First-principles data

silver copper germanide (Ag₂CuGe) [P3m1, trigonal], at 5 GPa; DFT (PBE) (remark: doubtful: the k-mesh, or the interpolation on it, may be too coarse); density of states within about 0.2 eV of the Fermi level 0.325 states/eV per atom; mean Fermi velocity 9.069 10⁵ m/s